DFT results

Ge–S bond cleavage in GeH2(OH)-SGeH3 (a cluster model of GeS2) by HF in aqueous solution, with 3 extra explicit water molecules and 1 M etchant, via an associative route by PBE0-D3(BJ)/SMD//B3LYP-D4 (remark: this method missed its lab check) => maximum Gibbs energy rise from the reactants or any minimum to a later transition state at 25 °C 67.1 kJ mol⁻¹, log10 of the per-bond transition state theory rate in s⁻¹ at 25 °C in 1 M etchant 1.0